First-principles data

compound  space group  case  functional  remark  surface energy [J/m2]
Sr3Mg6Si5  P6_3/m  (10-13) surface plane  r²SCAN  may be polar  0.87
BaInNb2O6  Fm-3m  (110) surface plane  r²SCAN  -  0.91